Computed values

BiBa<sub>4</sub>AsO in I4mm | r2SCAN + spin-orbit coupling | hole-band spin splitting 0.00 meV | CB spin splitting 0.00 meV | CB spin-splitting coefficient α 0.05 eV Å
PtNbTi<sub>2</sub> in P4<sub>2</sub>/mmc | DFT (r2SCAN) | mean Bader charge on titanium atoms 1.01 e | mean Bader charge on niobium atoms 0.54 e | mean Bader charge on platinum atoms -2.56 e
Na3GdMn3O3(AsO4)3 in P63/m | r2SCAN+U | main component V<sub>zz</sub> of the EFG tensor at As -7.33 ×10²¹ V/m² | arsenic electric field gradient (EFG) asymmetry parameter 0.03 | unsigned quadrupole coupling constant (QCC) of As 55.2 MHz | highest nuclear quadrupole resonance frequency of arsenic 27.6 MHz
CaSc2Ga9 in P4/mmm | DFT (r2SCAN) | worst-axis resistivity scaling figure of merit ρ<sub>0</sub> × λ 11.4 ×10⁻¹⁶ Ω m²
ThCuCsSe<sub>3</sub> in Cmcm | r2SCAN+rVV10 shifted to the HSE06 gap | calculated absorption onset relative to the band gap 0.46 eV | direct absorption onset at α = 10 μm⁻¹ 3.51 eV | absorption coefficient at 589 nm from direct transitions 0.00 per μm | ideal solar cell efficiency for a 0.5 μm thick absorber with direct absorption only 4.3 %
Ag<sub>6</sub>YCa<sub>5</sub> in Cmmm | DFT (r2SCAN) | unscreened plasma energy of the conduction electrons 5.04 eV | minimum unscreened plasma energy over polarizations 4.56 eV | first (lowest) plasmon energy 7.16 eV | −Re(ε)/Im(ε) at a wavelength of 633 nm 0.54 | percentage of solar radiation absorbed by an opaque slab 31 % | visible light transmittance of a 10 nm film 48 %
Zn<sub>4</sub>YSr in P6/mmm | DFT (r2SCAN) | main component V<sub>zz</sub> of the EFG tensor at Zn 7.36 ×10²¹ V/m² | zinc electric field gradient (EFG) asymmetry parameter 0.00 | unsigned quadrupole coupling constant (QCC) of Zn 21.7 MHz | highest nuclear quadrupole resonance frequency of zinc 6.52 MHz
Mn<sub>3</sub>V<sub>2</sub>Zr in P4/mmm | DFT (r2SCAN) | E<sub>f</sub> -0.17 eV atom⁻¹